Computed values

Within HSEsol, a (100)-oriented CsRbSb2S4 surface [C2, monoclinic] (15.8 Å slab) is found to have a calculated band gap of 2.61 eV. Within DFT (PBEsol), a (010)-oriented MgCu2In2S5 surface [Cm, monoclinic] (5.9 Å slab) is found to have an electron work function of 4.72 eV. Within PBEsol+DMFT, MnAuAg [I4mm] is found to have a largest persistent d-electron local moment in the paramagnet of 3.835 Bohr magnetons and an instantaneous d-shell moment (maximum over sites) of 3.922 Bohr magnetons. A neutral Cs vacancy (14-fold site) in Cs3Ag3P2 [R-3m] (32-atom cell) was studied in DFT (r2SCAN), where its mean outward NN displacement Δr around the defect equals -0.145 Å and its maximum host-atom displacement Δr_max equals 0.794 Å. Within hybrid DFT (HSE06), a neutral missing Pt atom in Zr2FePtSb2 [I-42d, tetragonal] (periodic cell with 24 atoms) is found to have a calculated largest energy gap near the Fermi level of 0.992 eV and a calculated E_gap (HOMO-LUMO) of 0.992 eV. The (010) surface of Cr5Fe3 [Cmmm] (5.9 Å film) was studied in r²SCAN+rVV10 (remark: doubtful), where its calculated band gap equals 0.00 eV. Within HISS, a (11-20)-oriented CdZn3Se2Te2 surface [P3m1, trigonal] (6.3 Å slab) is found to have a conduction band minimum below the vacuum level of 3.28 eV. Within HISS, Y3Zn [P4/mmm, tetragonal] is found to have a near-Fermi-level density of states (DOS, window half-width ≈ 0.4 eV) of 0.902 states/eV per atom.